CePrN$_{2}$ in #166 was studied in r2SCAN, where its nearest-neighbour Ce–N distance equals 2.51 Å and its nearest-neighbour Pr–N distance equals 2.62 Å.
Within r²SCAN+U, NiAlAtO$_{6}$ in #102 is found to have a nearest-neighbour Al–O distance of 1.89 Å, a nearest-neighbour At–O distance of 2.01 Å and a nearest-neighbour Ni–O distance of 2.01 Å.
Within r²SCAN+rVV10, La$_{3}$NbSb$_{5}$ in #193 is found to have a nearest-neighbour Nb–Sb distance of 2.90 Å, a Sb–Sb nearest-neighbor distance of 3.13 Å and a nearest-neighbour La–Sb distance of 3.23 Å.
C$_{13}$H$_{13}$ClN$_{2}$O$_{2}$ in #4 was studied in r²SCAN+rVV10, where its nearest-neighbour H–N distance equals 1.02 Å, its nearest-neighbour C–H distance equals 1.08 Å, its nearest-neighbour C–O distance equals 1.26 Å, its nearest-neighbour C–N distance equals 1.33 Å, its C–C nearest-neighbor distance equals 1.36 Å and its nearest-neighbour C–Cl distance equals 1.74 Å.